First-principles data

a fit to the RPA's screening (on r2SCAN's bands) run on Ga2Al4O9 (space group No. 158) finished: inverse range of the screening = 1.49 Å⁻¹
a fit to the RPA's screening (on r2SCAN's bands) run on La3BiO4Se3 (space group Amm2) finished: inverse range of the screening = 1.27 Å⁻¹